Compound & Space group & System & Theory & Remark & Lowest optical phonon at the zone centre (negative if imaginary) [cm⁻¹] \\
\hline
Ga4NP2Bi & Pmm2 & - & r2SCAN & doubtful: the cell may not be fully relaxed & 45.06 \\
tetragonal Sc$_2$Te & I4/mmm & - & HSE06 & - & 90.85 \\
Sr4SbTe2Cl & I4/mmm & -1.2% biaxial strain in the (100) plane & PBEsol & - & 35.64 \\
monoclinic InK$_2$RbCl$_4$ & P2/m & - & PET-OMAD-S (machine-learned potential) & - & 33.61 \\